Computed values

crystal  case  theory  remark  net W loading per cycle at T = 200 °C [atoms/nm²]
W(110) surface under thermal ALD of W with WOCl$_{4}$ and 1,3-cyclohexadiene supplied in turn  doses: 10 Pa for 2 s then 100 Pa for 10 s, with 5 s purges, chd: 1,3-cyclohexadiene  a mean-field microkinetic model on rev-vdW-DF2 (worse than guessing on published processes)  this model missed its lab check; no growth of W, with solid WCl3 favoured; that may be false, as this functional puts deposition too far uphill  0.00